DFT-r2SCAN gives an isolated Sb solute atom in NiCo<sub>3</sub>Si<sub>8</sub> (space group Pm-3m, cubic) an enthalpy of dissolution per Sb atom of 1.52 eV, a Sb solution enthalpy at saturation of 1.52 eV and a relaxation volume of the Sb solute of 10.2 Å³.